{"formula": "V_P near the interface of pseudomorphic In₀.₅Ga₀.₅P on GaAs(001)", "case": "depth in In₀.₅Ga₀.₅P = 6.3 Å relative to interface 1, first-shell neighbours 2×Ga, 2×In", "xc": "DFT-r2SCAN", "remark": "one site in one model; shallow levels aren't counted", "preferred charge state in the p-type limit (Fermi level at the GaAs VBM) [e]": 1, "stable charge state at the CBM of GaAs [e]": -1}